Simulation summary

β-Si3N4(0001) with 6.0 F and 6.0 NH per nm², surface Si atom (bonded to 3 N, and to O of the adsorbate; 1.2 Å below the adsorbate-free surface's top heavy atom) beside reacted Hf(OMe)4 (turned into C4H12FHfO4 (with F from the slab, on Si)), at a coverage of 0.67/nm²
functional: HSE06 ΔSCF on r2SCAN+rVV10 geometries
remark: its lab check passed, but had no case like this; other products may be lower
binding energy E_b of the silicon 2p3/2 level with respect to the vacuum level of the surface without adsorbates (calibrated to one measured line): 107.36 eV
E_B(Si 2p3/2) − E_B(substrate Si 2p3/2): 0.50 eV

fourth intermediate in the aqueous cleavage of the Ge-O bond of GeF3-OGe(OH)3 (a cluster model of GeO2) by H2O2 (keeping its O-O bond), 3 further explicit waters, etchant at 1 mol/L, associative path; at this point: adduct
functional: ωB97M-V/SMD//B3LYP-D4
WBI of the Ge–O bond to the leaving group: 0.41
net atomic charge of the germanium centre from intrinsic atomic orbitals: 1.83 e
partial charge on the leaving oxygen from intrinsic atomic orbital analysis: -0.78 e

one H atom on free-standing monolayer h-BN with a four-atom hole (one N and its three neighbours) whose 6 rim atoms are replaced by O, at its landing site
functional: RPBE-D3(0) on r2SCAN+rVV10 geometries
M_tot (spin): 1 Bohr magnetons

underdense amorphous InGaZnO₄ of density 5.24 g/cm³, O atom (neighbours Ga at 1.87 Å (which has 4 O), Ga at 1.94 Å (5 O), Zn at 1.99 Å (4 O)), quenched structure 2, no defects, broadening of 1 eV, energy axis shifted so the ZnO peak matches experiment
functional: r2SCAN with half a core hole
remark: such values missed their lab check; a learned potential made the glass
O K-edge absorption threshold (taken at a cross-section of 0.25 Mb): 531.92 eV
center of mass of the O K-edge XAS spectrum between 528 and 548 eV: 539.30 eV
photon energy of the 1st of 3 absorption maxima at the oxygen K edge: 534.1 eV
hν at the 2nd of 3 O K-edge absorption maxima: 536.8 eV
position of the 3rd of 3 oxygen K-edge X-ray absorption peaks: 541.2 eV